Q: What does HSE06 give for V_Si near the interface of ZrO2 over SiO2 on Si(001) (SiO2/Si(001) interface 1 at the upper face of the Si, 7.2 Å deep in Si, site with Si coordination number 4) (remark: one site in one model; a nearby site is lower; a lower state of another sort isn't counted; the defect moves or rebonds away from this site; this method missed its lab check)?
A: The effective correlation energy U_eff at charge state 0 is 0.25 eV.

Task: estimate the HSE06 result for a regular O atom (as a self-trapping site) near the interface of amorphous Al2O3 on amorphous InGa3Zn2O8 (z = 1.9 Å into a-Al2O3 (z = 0 at interface 2), bonding neighbors: 2 Al) (remark: one site in one model; this method missed its lab check).
Answer: effective correlation energy U_eff at charge state +1 0.10 eV